Calculated properties

bare cubic TaN(100), distorted, surface Ta atom (bonded to 4 N, and to N of the adsorbate; 0.5 Å below the adsorbate-free surface's top heavy atom) beside intact adsorbed W(NtBu)2(NMe2)2, coverage 0.65 per nm² by r2SCAN ΔSCF on r2SCAN+rVV10 geometries (remark: its lab check passed, but had no case like this; the thin slab distorts; the surface is metastable, as it has a lower form; the slab is probably too thin, so it may be 0.4 eV off; at best metastable, as a reacted form is lower; a bond of the surface opens) => Ta 4f7/2 core-level shift with respect to the substrate line -0.53 eV, initial-state term of ΔE_B(Ta 4f7/2) relative to the substrate line -0.76 eV, Ta 4f7/2 final-state shift vs. the substrate line 0.23 eV